First-principles data

Compound, Space group, System, Method, Remark, Result
LaTi2Zn, P4/mmm, on the lattice of LaSc2Zn, optB88-vdW, -, average band velocity magnitude at E_F 1.653 10⁵ m/s
1T-SiTe2, -, under uniaxial strain of +1% in the [11-20] direction, r²SCAN, -, average band velocity magnitude at E_F 5.085 10⁵ m/s
WRuNi2, I4/mmm, -, DFT-LDA, doubtful, average band velocity magnitude at E_F 2.600 10⁵ m/s
Ge3C, "R3m, rhombohedral", under uniaxial strain of -2.25% in the [11-20] direction, GGA-PBEsol, -, average band velocity magnitude at E_F 4.382 10⁵ m/s; direction-averaged Drude plasma frequency 2.993 eV; directionally averaged resistivity–mean free path product 32.20 10⁻¹⁶ Ω m²; E_strained − E_unstrained 3.077 meV atom⁻¹; uniaxial tensile stress (negative in compression) -2.528 GPa
LiO, "P42/mmc, tetragonal", -, DFT-LDA, doubtful, average band velocity magnitude at E_F 2.972 10⁵ m/s
TaAu2Cu, P4mm, -, GGA-PBEsol, doubtful, average band velocity magnitude at E_F 4.792 10⁵ m/s
ZnAu, "P-6m2, hexagonal", same cell size and shape as AuAl, HSE, doubtful, average band velocity magnitude at E_F 11.24 10⁵ m/s
Au, "R-3m, rhombohedral", -, GGA-PBEsol, doubtful, average band velocity magnitude at E_F 12.56 10⁵ m/s
Ca3Zn, Pm-3m, -, DFT-LDA, doubtful, average band velocity magnitude at E_F 2.370 10⁵ m/s
AlInTaHf, "P4mm, tetragonal", -, GGA-PBEsol, doubtful, average band velocity magnitude at E_F 4.179 10⁵ m/s; intraband plasma energy for polarisation parallel to the c axis 3.726 eV; out-of-plane (c-axis) ρλ product 23.45 10⁻¹⁶ Ω m²
CuMoV2, "Fm-3m, cubic", -, GGA-PBEsol, doubtful, average band velocity magnitude at E_F 2.304 10⁵ m/s
NiAs-type ScTe, -, -, DFT-LDA, doubtful, average band velocity magnitude at E_F 3.153 10⁵ m/s
Ti, P6/mmm, +2.4% uniaxial strain along [1-100], SG4, -, average band velocity magnitude at E_F 2.099 10⁵ m/s; E_strained − E_unstrained 4.134 meV atom⁻¹; uniaxial tensile stress (negative in compression) 3.864 GPa
AgPtCd2, "P4/mmm, tetragonal", same cell size and shape as Mg2PtAg, r²SCAN, doubtful, average band velocity magnitude at E_F 8.216 10⁵ m/s
SnInPd2, "P4/mmm, tetragonal", same cell size and shape as Pd2InAl, WC, doubtful, average band velocity magnitude at E_F 8.029 10⁵ m/s
Ca2AgSn, P4/mmm, -, rev-vdW-DF2, doubtful, average band velocity magnitude at E_F 7.017 10⁵ m/s